DFT results

Formula  Space group  Case  Theory  Frequency ω at which the normalized cumulative κL reaches 50% [cm^-1]  Frequency ω at which the normalized cumulative κL reaches 90% [cm^-1]
monoclinic La4Ga2O9  P2_1/c, monoclinic  temp. 300 K  DFT (r2SCAN)  38  116